First-principles data

We ran r2SCAN+rVV10 on Pca2₁ HfO$_2$ ((011) film at +1% biaxial strain) and found that its average Bader charge per Hf atom is 2.73 e and its average Bader charge per O atom is -1.37 e.
We ran r2SCAN+rVV10 on polar o-phase (Pca21) HfO$_2$ containing uncompensated O vacancies at a site concentration of 1.56% (clamped to the polar phase's (001) plane at +2% biaxial strain, in its own lowest orientation, Hf32O63 cell) and found that its average Bader charge per Hf atom is 2.69 e and its average Bader charge per O atom is -1.37 e.
We ran r2SCAN+rVV10 on Pca2₁ Hf$_{0.75}$Zr$_{0.25}$O$_2$ (stress-free, one quasi-random Hf24Zr8O64 cell) and found that its average Bader charge per Hf atom is 2.73 e, its average Bader charge per Zr atom is 2.69 e and its average Bader charge per O atom is -1.36 e.